Computed values

La2Rh3Ge [R-3m], -4.5% biaxial strain in the (0001) plane
functional: DFT-HSE06
remark: without LO-TO splitting
highest-frequency Γ mode without LO–TO splitting: 279 cm^-1